Calculated properties

OH adsorbed on amorphous HfO2 with 6.7 OH per nm², coverage 0.84 per nm², intact by r²SCAN+rVV10 (remark: one small patch, and a learned potential made the glass) -> min. d(O–Hf), adsorbate O to surface Hf 2.22 Å, largest adsorption-induced change in O-H bond length -0.011 Å